Crystal	Theory	Remark	Result
gas-phase reaction Se(OiPr)2 + NH3 → Se(NH2)(OiPr) + iPrOH	r2SCAN-D4//PBE0-D3(BJ)	not checked against measurements	ΔH(298 K) of reaction 1.2 kJ/mol
the gas-phase addition WO2Cl2 + BH3 → WH(O)(BH2O)Cl2	PBE0-D3(BJ)//ωB97X-D3(BJ)	not checked against measurements	molar reaction enthalpy Δ$_{r}$H at T = 298 K -102.1 kJ/mol